(111)-oriented CoSi2 with a bare surface ending in the atomic planes Si, Co, Si, surface Co atom (bonded to H and 7 Si; 0.6 Å below the adsorbate-free surface's top heavy atom) beside reacted SiH2(NEt2)2 (split into C8H21N2Si (on Co and Si) and H (on Co)), surface concentration Γ = 0.91 nm⁻²; r2SCAN ΔSCF on r2SCAN+rVV10 geometries (remark: its lab check passed, but had no case like this; other products may be lower); Co 2p3/2 chemical shift referenced to the substrate's own Co 2p3/2 line 0.02 eV; initial-state contribution to the Co 2p3/2 core-level shift relative to the substrate peak 0.10 eV; Co 2p3/2 core-level shift from the substrate line (final-state part only) -0.08 eV
Co(0001) (clean surface), surface Co atom (bonded to 9 Co, and to Cl of the adsorbate; 0.1 Å above the adsorbate-free surface's top heavy atom; one of 5 alike) beside the adsorbed product of the step MoO2Cl* → MoO2* + Cl* (earlier: MoO2Cl2 dissociates at its bond to Cl), surface concentration Γ = 1.19 nm⁻²; RPBE ΔSCF on r2SCAN+rVV10 geometries (remark: its lab check passed, but had no case like this; the product may have lower forms; about the mean of a spin-split line); Co 2p3/2 chemical shift referenced to the substrate's own Co 2p3/2 line -0.18 eV